DFT results

Within r2SCAN, GaAlAs2 in the P-4m2 structure with 1.56% substitution of As by O (3.4×10²⁰ cm⁻³) (ordered alloy, periodic array of neutral dopants, at the undoped r2SCAN lattice, a competing form, site symmetry m) (remark: not checked against measurements) is found to have a relative energy with respect to the preferred configuration with site symmetry mm2 of -0.02 eV, a mean NN distance d_NN of O of 2.439 angstrom, a minimum nearest-neighbor bond length d_min of O of 1.746 angstrom, a maximum O–ligand bond length of 3.220 angstrom, a deviation of the oxygen position from the ideal site of 0.81 angstrom and a total magnetic moment per dopant of 0.99 Bohr magnetons.